Calculated properties

Y2O2Te (I4/mmm) (+1% biaxial strain in the (110) plane) was studied in EV93, where its theoretical band gap E$_{g}$ equals 1.16 eV.